Calculated properties

Crystal, Symmetry, Case, Theory, Remark, Result
SnAu2In2, P-3m1, "Cu on the Au site (Cu_Au), 1 in 12", GGA-PBEsol, -, density of electronic states g(E) within roughly 0.4 eV on either side of the Fermi level 0.412 states/eV per atom
Bi6TaO12, R-3, "neutral He interstitial (He_i), 38-atom cell", r²SCAN, "doubtful: the cells may differ in a second way, such as a distortion that only some of them made, so their differences needn't come from the stated change", density of electronic states g(E) within roughly 0.4 eV on either side of the Fermi level 0.025 states/eV per atom
Heusler GaMnCo2, Fm-3m, "Hf on the Mn site (Hf_Mn), 25% Hf", r2SCAN+SOC, -, density of electronic states g(E) within roughly 0.4 eV on either side of the Fermi level 0.662 states/eV per atom; net magnetic moment of the simulation cell (spin only) 14.15 μB; max. atomic spin moment ms 3.197 μB; maximum absolute m_orb over all atomic sites 0.017 μB
SnAg2Ca, Pmmn, "Sr on the Ca site (Sr_Ca), 1 in 8", r²SCAN, doubtful: it relaxed to a cell whose proportions differ from the given one's by over 8%, density of electronic states g(E) within roughly 0.4 eV on either side of the Fermi level 0.263 states/eV per atom
Ga3AgAu4Sr2, C222, "neutral Ag on the Ga site (Ag_Ga) (4-fold site), 30-atom cell", HSE, -, density of electronic states g(E) within roughly 0.4 eV on either side of the Fermi level 0.344 states/eV per atom
Al5AgTi2, P4/mmm, "Ge on the Al site (Ge_Al) (next to 8 Al and 4 Ti), 1 in 20", GGA-PBEsol, -, density of electronic states g(E) within roughly 0.4 eV on either side of the Fermi level 0.459 states/eV per atom
Pt2Ge, Pnma, -, SOGGA, -, density of electronic states g(E) within roughly 0.4 eV on either side of the Fermi level 0.246 states/eV per atom
TaVSi2As2, P4mm, "neutral As-on-Si antisite, 24-atom cell", HSE, -, density of electronic states g(E) within roughly 0.4 eV on either side of the Fermi level 0.191 states/eV per atom
Mo3B2, P4/mbm, -, LAK, -, density of electronic states g(E) within roughly 0.4 eV on either side of the Fermi level 0.471 states/eV per atom
SnZn3Ca4, R-3m, "In on the Zn site (In_Zn) (8-fold site), 1 in 12", r2SCAN+SOC, -, density of electronic states g(E) within roughly 0.4 eV on either side of the Fermi level 0.522 states/eV per atom
CsCl-type AlPd, -, "Pt on the Pd site (Pt_Pd), 1 in 16", optB86b-vdW, -, density of electronic states g(E) within roughly 0.4 eV on either side of the Fermi level 0.336 states/eV per atom
ordered Hf0.5Ti0.5I3, P-31m, "neutral Ar interstitial (Ar_i), 24-atom cell", r²SCAN, "doubtful: the cells may differ in a second way, such as a distortion that only some of them made, so their differences needn't come from the stated change", density of electronic states g(E) within roughly 0.4 eV on either side of the Fermi level 0.251 states/eV per atom; near-EF spin polarization 54.93 %; net magnetic moment of the simulation cell (spin only) 5.698 μB; max. atomic spin moment ms 1.458 μB
Ga2Y4O, I4/mmm, -, GGA-PBEsol, -, density of electronic states g(E) within roughly 0.4 eV on either side of the Fermi level 0.582 states/eV per atom
AuBaGe, P213, "In on the Au site (In_Au), 1 in 8", SOGGA, -, density of electronic states g(E) within roughly 0.4 eV on either side of the Fermi level 0.499 states/eV per atom
Mo7Ta, P4/mmm, -, BEEF-vdW, -, density of electronic states g(E) within roughly 0.4 eV on either side of the Fermi level 0.551 states/eV per atom
PdCo4Hf5, P4/mmm, -, GGA-PBEsol, -, density of electronic states g(E) within roughly 0.4 eV on either side of the Fermi level 0.930 states/eV per atom; near-EF spin polarization -1.73 %; max. atomic spin moment ms 0.706 μB
Nb3Ta2C2N3, P3m1, "Se on the C site (Se_C) (next to 6 Ta), 1 in 8", rev-vdW-DF2, -, density of electronic states g(E) within roughly 0.4 eV on either side of the Fermi level 0.402 states/eV per atom
GaTi6C, R-3, -, HSE, -, density of electronic states g(E) within roughly 0.4 eV on either side of the Fermi level 0.565 states/eV per atom
PdFeSc2, P4/mmm, -, TM, -, density of electronic states g(E) within roughly 0.4 eV on either side of the Fermi level 0.423 states/eV per atom
ordered W0.5Mo0.5Rh, I4/mmm, "neutral Mo on the W site (Mo_W), 32-atom cell", GGA-PBEsol, -, density of electronic states g(E) within roughly 0.4 eV on either side of the Fermi level 0.607 states/eV per atom
CuAgYLa, P4mm, "Fe on the Cu site (Fe_Cu), 1 in 8", GGA-PBEsol, -, density of electronic states g(E) within roughly 0.4 eV on either side of the Fermi level 0.885 states/eV per atom
Nb4Pt5, I4/mmm, -, vdW-DF3-opt1, -, density of electronic states g(E) within roughly 0.4 eV on either side of the Fermi level 0.947 states/eV per atom
InCu6Si, Pmm2, "neutral In-site vacancy (V_In), 32-atom cell", r²SCAN, -, density of electronic states g(E) within roughly 0.4 eV on either side of the Fermi level 0.302 states/eV per atom
FeMnLaSi2, I-4m2, -, r²SCAN, doubtful, density of electronic states g(E) within roughly 0.4 eV on either side of the Fermi level 0.703 states/eV per atom